A substitutional N impurity at the O site (next to 3 Ge) in TiGeO4 (Pmmm, no. 47) (3.12% N substitution) was studied in DFT-HSE06, where its cell length a equals 2.900 Å, its b equals 6.388 Å, its lattice constant c equals 6.386 Å, its ⟨d⟩ from the doped site to its 3 NNs equals 1.955 Å and its volumetric strain based on volume per atom equals 0.426 %. LiFeO3 (P1) was studied in DFT-r2SCAN (remark: not the ground state), where its cell length a equals 4.774 Å, its b equals 4.787 Å and its lattice constant c equals 5.094 Å. Within DFT-r2SCAN, a substitutional As impurity at the P site in rock-salt InP (1 out of 27) is found to have a cell length a of 5.503 Å, a ⟨d⟩ from the doped site to its 6 NNs of 2.808 Å and a volumetric strain based on volume per atom of 0.386 %. Co substituting for Ni in Pd3Ni (I4/mmm) (1 in 8) was studied in DFT-PBEsol, where its cell length a equals 3.792 Å, its lattice constant c equals 7.605 Å, its ⟨d⟩ from the doped site to its 12 NNs equals 2.678 Å and its volumetric strain based on volume per atom equals 0.048 %. Within DFT-HSE06, a substitutional Be impurity at the Ni site in Ni2SiO4 (Fd-3m, no. 227) (12.5% Be substitution) is found to have a cell length a of 8.003 Å, a ⟨d⟩ from the doped site to its 6 NNs of 2.016 Å and a volumetric strain based on volume per atom of -1.658 %. A substitutional Nb impurity at the Si site in A15 Cr3Si (1 out of 8) was studied in DFT-r2SCAN, where its cell length a equals 4.517 Å, its ⟨d⟩ from the doped site to its 12 NNs equals 2.600 Å and its volumetric strain based on volume per atom equals 2.480 %. Within DFT-r2SCAN, a substitutional P impurity at the C site (next to 3 Hf, 1 Nb and 2 Ta) in Hf3Ta4NbC8 (P2/m, no. 10) (1 out of 16) is found to have a cell length a of 6.476 Å, a b of 3.231 Å, a lattice constant c of 9.114 Å, a ⟨d⟩ from the doped site to its 6 NNs of 2.422 Å and a volumetric strain based on volume per atom of 2.903 %. Ga4Al3AsSb6 (Cm) was studied in DFT-r2SCAN, where its cell length a equals 7.467 Å, its b equals 4.307 Å and its lattice constant c equals 24.73 Å. A substitutional Te impurity at the Se site in a sheet of Ni2SeS3 (1 out of 6) was studied in DFT-r2SCAN, where its cell length a equals 6.725 Å, its thickness d from the bottommost to the topmost atom equals 2.966 Å, its ⟨d⟩ from the doped site to its 3 NNs equals 2.522 Å and its relative change in area per atom equals 0.564 %. TlMnAlF6 (P312, no. 149) was studied in DFT-HSE06, where its cell length a equals 5.366 Å and its lattice constant c equals 6.039 Å. Within DFT-r2SCAN, a substitutional In impurity at the Ti site in TiMo2Si2C5 (R3m, no. 160) (1 out of 4) is found to have a cell length a of 3.166 Å, a lattice constant c of 41.25 Å, a ⟨d⟩ from the doped site to its 4 NNs of 2.168 Å and a volumetric strain based on volume per atom of 1.160 %. Ca4PdO6 (R-3c) was studied in DFT-HSE06, where its cell length a equals 9.282 Å and its lattice constant c equals 11.18 Å. Within DFT-HSE06, a substitutional Na impurity at the Ta site (next to 4 N and 2 O) in gamma-TaNO (1 out of 16) is found to have a cell length a of 13.22 Å, a b of 3.878 Å, a lattice constant c of 6.735 Å, a ⟨d⟩ from the doped site to its 6 NNs of 2.532 Å and a volumetric strain based on volume per atom of 3.666 %. Y2Au3Zn4Al (C222, no. 21) was studied in DFT-r2SCAN, where its cell length a equals 5.644 Å, its b equals 5.668 Å and its lattice constant c equals 11.78 Å. A substitutional Ti impurity at the Al site (6-fold site) in mullite-type Bi2Al4O9 (1 out of 8) was studied in DFT-r2SCAN, where its cell length a equals 7.783 Å, its b equals 8.150 Å, its lattice constant c equals 5.788 Å, its ⟨d⟩ from the doped site to its 6 NNs equals 2.021 Å and its volumetric strain based on volume per atom equals 2.515 %. Ca2Zn2P3 (P-1, no. 2) was studied in DFT-r2SCAN, where its cell length a equals 4.039 Å, its b equals 7.859 Å and its lattice constant c equals 9.322 Å. LaYCN2O2 (P3m1, no. 156) was studied in DFT-r2SCAN, where its cell length a equals 3.858 Å and its lattice constant c equals 8.302 Å. Within DFT-r2SCAN, Sn substituting for P in In4N2PAs (Pmm2) (1 in 4) is found to have a cell length a of 3.946 Å, a b of 7.541 Å, a lattice constant c of 5.688 Å, a ⟨d⟩ from the doped site to its 4 NNs of 2.759 Å and a volumetric strain based on volume per atom of 1.922 %. Within DFT-r2SCAN, Sc2ZrAlC (P4/mmm, no. 123) is found to have a cell length a of 4.473 Å and a lattice constant c of 4.550 Å. Within DFT-r2SCAN, a substitutional Sb impurity at the Ge site in Cs2GeP2 (Ibam, no. 72) (1 out of 6) is found to have a cell length a of 7.553 Å, a b of 14.39 Å, a lattice constant c of 6.499 Å, a ⟨d⟩ from the doped site to its 4 NNs of 2.598 Å and a volumetric strain based on volume per atom of 1.852 %. Within DFT-HSE06, Pb3Zn2S2Te3 (Cm) is found to have a cell length a of 17.42 Å, a b of 4.127 Å and a lattice constant c of 11.17 Å. Within DFT-r2SCAN, a substitutional Sb impurity at the As site (5-fold site) in HfZrGe2As2 (P4mm, no. 99) (1 out of 8) is found to have a cell length a of 3.690 Å, a lattice constant c of 8.372 Å, a ⟨d⟩ from the doped site to its 5 NNs of 2.888 Å and a volumetric strain based on volume per atom of 1.625 %. Within HSE06+D3, SbSeCl (R-3m) is found to have a cell length a of 3.986 Å, a lattice constant c of 37.62 Å, a density ρ of 4.546 g cm⁻³, a nearest-neighbor distance averaged over all atoms of 2.790 Å and an average interlayer spacing of 6.271 Å. A substitutional Cr impurity at the Mn site in YMn2Si2 (I4/mmm, no. 139) (1 out of 10) was studied in DFT-PBEsol, where its cell length a equals 3.847 Å, its lattice constant c equals 10.26 Å, its ⟨d⟩ from the doped site to its 4 NNs equals 2.355 Å and its volumetric strain based on volume per atom equals 0.365 %. A substitutional Pb impurity at the Sn site in BeSnPAs (I2_12_12_1, no. 24) (1 out of 10) was studied in DFT-r2SCAN, where its cell length a equals 5.515 Å, its b equals 5.518 Å, its lattice constant c equals 11.11 Å, its ⟨d⟩ from the doped site to its 4 NNs equals 2.644 Å and its volumetric strain based on volume per atom equals 0.469 %. A substitutional Sc impurity at the Ta site in L21 TaCo2Al (1 out of 8) was studied in DFT-r2SCAN, where its cell length a equals 5.925 Å, its ⟨d⟩ from the doped site to its 8 NNs equals 2.625 Å and its volumetric strain based on volume per atom equals 0.202 %. Within DFT-r2SCAN, SrMgAg2In2 (P-3m1, no. 164) is found to have a cell length a of 4.758 Å, a lattice constant c of 7.614 Å, a density ρ of 6.200 g cm⁻³, a nearest-neighbor distance averaged over all atoms of 2.936 Å and a minimum distance between any two atoms of 2.762 Å. Within DFT-r2SCAN, SrRuGe3 (I4mm, no. 107) is found to have a cell length a of 4.472 Å and a lattice constant c of 10.14 Å. Within DFT-r2SCAN, Hf3Rh4In (R-3m, no. 166) is found to have a cell length a of 4.576 Å and a lattice constant c of 22.65 Å. Ba6Ga5N (R-3c, no. 167) was studied in DFT-r2SCAN, where its cell length a equals 7.901 Å and its lattice constant c equals 41.95 Å. As measured, it has a = 7.905, c = 41.965 Å (trigonal). Within DFT-HSE06, a substitutional Se impurity at the O site (site 3 of 4) in BaTeO4 (P2_1/c, no. 14) (1 out of 32) is found to have a cell length a of 5.959 Å, a b of 5.120 Å, a lattice constant c of 15.08 Å, a ⟨d⟩ from the doped site to its 2 NNs of 2.535 Å and a volumetric strain based on volume per atom of 2.444 %. IrZnIn2 (P6_3/mmc, no. 194) was studied in DFT-r2SCAN, where its cell length a equals 4.442 Å, its lattice constant c equals 8.609 Å, its density ρ equals 11.00 g cm⁻³, its nearest-neighbor distance averaged over all atoms equals 2.712 Å and its minimum distance between any two atoms equals 2.565 Å.